First-principles data

[CH3][N]1[Si]2[N]([CH3])[C]12[CH3] adsorbed on Ni(111) | rev-vdW-DF2 | adsorbate net charge from Bader charge analysis 0.74 e | Δφ on adsorption at 0.85 nm² per adsorbate -2.34 eV | highest harmonic wavenumber of the adsorbate 3053 cm^-1